compound	symmetry	case	method	result
δ′-Ti₂N	-	at 5 GPa	GGA-PBEsol	electronic density of states near the Fermi level (within about 0.2 eV) 0.419 states/eV per atom
TiVMoN3	P3m1	at 2 GPa	GGA-PBE	electronic density of states near the Fermi level (within about 0.2 eV) 0.502 states/eV per atom
Al₂Li₃	R-3m	+3% equibiaxial strain in (0001)	GGA-PBEsol	electronic density of states near the Fermi level (within about 0.2 eV) 0.207 states/eV per atom; strain-induced change in total energy 10.96 meV atom⁻¹; mean in-plane stress (negative in compression) 3.410 GPa
NiPtCo₆	P-6m2	under uniaxial strain of +2% in the [11-20] direction, other dimensions fixed	BLYP	electronic density of states near the Fermi level (within about 0.2 eV) 0.697 states/eV per atom; spin polarisation near the Fermi level -53.05 %; largest on-site spin moment 1.678 Bohr magnetons
YCI	-	two-dimensional crystal, biaxially strained in plane by +2.4%	rSCAN	electronic density of states near the Fermi level (within about 0.2 eV) 0.314 states/eV per atom
Mg₂AuNi	P4/mmm	(110) plane strained biaxially by +1%, remaining dimensions unchanged	optB86b-vdW	electronic density of states near the Fermi level (within about 0.2 eV) 0.466 states/eV per atom; mean Fermi speed 6.695 10⁵ m/s
Nb₂TiHfN₄	P2/m	+0.75% equibiaxial strain in (001)	GGA-PBEsol	electronic density of states near the Fermi level (within about 0.2 eV) 0.401 states/eV per atom; strain-induced change in total energy 1.699 meV atom⁻¹; mean in-plane stress (negative in compression) 3.593 GPa
PtNi3SiGe3	Pm	-2.4% biaxial strain in the (001) plane	GGA-PBEsol	electronic density of states near the Fermi level (within about 0.2 eV) 0.366 states/eV per atom; strain-induced change in total energy 12.59 meV atom⁻¹; mean in-plane stress (negative in compression) -6.125 GPa
Fe₂PAsSe₆	Cm	-	GGA-PBE	electronic density of states near the Fermi level (within about 0.2 eV) 0.723 states/eV per atom
Sn₄Ni₃Co	R3	-	r²SCAN	electronic density of states near the Fermi level (within about 0.2 eV) 0.557 states/eV per atom
δ′-LiAl3	Pm-3m	-	GGA-PBEsol	electronic density of states near the Fermi level (within about 0.2 eV) 0.321 states/eV per atom; mean Fermi speed 11.58 10⁵ m/s; ħω_p (directional average) 8.694 eV; product of resistivity and electron mean free path, averaged over directions 8.071 10⁻¹⁶ Ω m²
NiLu₂SiS₆	P4/mmm	-	r²SCAN	electronic density of states near the Fermi level (within about 0.2 eV) 0.348 states/eV per atom